Computed values

HSE06 gives ZnB2Se4 (I-4) a calculated lowest direct bandgap of 3.26 eV.
r²SCAN gives the Zr-Pt compound ZrPt3 (I4/mmm) a calculated density of 17.14 g/cm^3, an E_coh of 6.73 eV per atom and a N(E_F) of 0.388 per eV per atom.
PBEsol, Reuss's bound at 300 K gives antiperovskite Ni3ZnN a PBEsol Reuss bulk modulus K_R at 300 K of 210 GPa.
an independent-particle absorption spectrum (r²SCAN+rVV10, shifted to HSE06's gap) predicts that ZnInAsTe (Pmn2_1) has a birefringence at 589 nm of 0.062, a n at 589 nm of 3.47 and a calculated absorption onset relative to the band gap of 0.06 eV.
r²SCAN gives Ca4SiO6 (R-3c) a calculated density of 3.62 g/cm^3, an energy relative to competing phases of 164 meV per atom and an E_coh of 5.85 eV per atom.
rev-vdW-DF2 gives Ca2AsI (R-3m) a formation energy per atom of -1.49 eV per atom.
r²SCAN gives beta-K2CrO4 a formation energy per atom of -2.15 eV per atom. In experiments on it, the formation enthalpy is -1383 kJ/mol (orthorhombic, 298 K).
r²SCAN predicts that lanthanum thallium hydride (La2TlH2) (I4/mmm) has a clean-limit coherence length (r2SCAN) of 1400 nm, a clean-limit London penetration depth (r2SCAN) of 73 nm, a λ_ep⟨(ħω)²⟩ with the r²SCAN functional of 512 meV² and an ω_log (r2SCAN) of 8.8 meV.
r²SCAN+rVV10 gives Rb4Au3Cl (Im-3m) a net magnetic moment μ of 0.00 μB/atom.
Boltzmann equation in PET-OMAD (on a structure that the potential relaxed and DFT didn't) gives barium strontium magnesium nitride (BaSrMg4N4) (P-3m1) (temperature: 300) a mean lattice thermal conductivity κ_L at 300 K (BTE, machine learning potential) of 5.10 W/(m·K), a κ_ph at 300 K along the most thermally conductive direction, from the BTE using a machine learning potential (MLP) of 6.30 W/(m·K), a lattice thermal conductivity along the least conductive direction at 300 K (BTE, machine-learned potential) of 2.60 W/(m·K), a κ_L,max/κ_L,min at 300 K (MLIP, BTE) of 2.45, a mean lattice contribution to the thermal conductivity at 300 K with all elements monoisotopic (Boltzmann equation, machine-learnt potential) of 5.10 W/(m·K) and a mode-averaged relative phonon linewidth ⟨Γ/ω⟩ (MLFF + BTE, 300 K) of 2.3 %.
PET-OMAD, quasi-harmonic to first order (on a structure that the potential relaxed and DFT didn't) gives TaSiSb (P4/nmm) an orientationally averaged coefficient of linear thermal expansion α at 300 K from a machine-learned interatomic potential of 7.9 ppm/°C, an average linear CTE (300–1000 K, MLIP) of 8.4 ppm/°C, an average Grüneisen parameter at 300 K from a machine-learning potential of 1.62, a lattice thermal expansion coefficient (1/a)(da/dT) at 300 K with an ML potential of 7.0 ppm/°C, an α_b (300 K, MLIP) of 7.0 ppm/°C and a thermal expansion coefficient along the c axis at 300 K from a machine-learned potential of 9.7 ppm/°C.
r²SCAN gives SrCa3Pd (Pm-3m) a formation energy per atom of -0.31 eV per atom.
r²SCAN predicts that rubidium gold oxide (Rb7Au5O2) (Immm) has a net magnetic moment μ of 0.00 μB/atom.
r²SCAN gives Si2B3O4N3 (Cmm2) (no spin) a calculated bandgap of 5.10 eV.
r²SCAN gives the Pr-Ni compound PrNi5 (P6/mmm) a calculated density of 8.70 g/cm^3, an energy relative to competing phases of -35 meV per atom and a N(E_F) of 0.72 per eV per atom. Measurements on it find a density of 8.55 g/cm³ (CaCu5 type, X-ray density from lattice constants).
r²SCAN+rVV10 gives β-Tl2TeO3 a calculated density of 8.15 g/cm^3, an energy relative to competing phases of 14 meV per atom and an E_coh of 3.63 eV per atom.
r²SCAN gives delafossite CuGaO2 (R-3m) an average lattice thermal conductivity κ_L at 300 K without isotope scattering (Boltzmann transport equation, r2SCAN) of 30.18 W/(m·K), a r2SCAN BTE 4ph share of heat-carrying phonon scattering at T = 300 K of 15 % and a relative increase in r²SCAN κ_lat at T = 300 K on removing phonon-isotope scattering of 1.8 %.
r²SCAN predicts that yttrium indium oxide (Y2In4O9) (P-3c1) has an electron density-of-states effective mass of 0.32 mₑ, a m*_e along the lightest axis of 0.31 mₑ, a maximum directional electron effective mass of 0.37 mₑ, an energy separation to the next conduction band at the CBM of 0.92 eV, a hole DOS mass of 22.85 mₑ and an effective hole mass m_h* along the direction of smallest mass of 7.64 mₑ.
r²SCAN+rVV10 gives stannite Cu2CdSiTe4 (I-42m) a mean atomic volume of 27.6 Å³/atom.
r²SCAN+rVV10 predicts that K2P2S6 (Immm) has a net magnetic moment μ of 0.00 μB/atom.
r²SCAN+rVV10 predicts that SrBeSi (Immm) has a calculated density of 3.20 g/cm^3, an E_coh of 3.81 eV per atom and a N(E_F) of 0.273 per eV per atom.
phonons alone in r²SCAN, at 300 K gives LiNi2Sn2 (P-6m2) an electron λ_mfp (300 K, r2SCAN) of 12.1 nm.
r²SCAN gives CaCO3 (P21) a calculated bandgap of 5.62 eV.
r²SCAN gives HgZrTeO6 (P312) a calculated density of 7.00 g/cm^3, an energy relative to competing phases of 67 meV per atom and an E_coh of 4.56 eV per atom.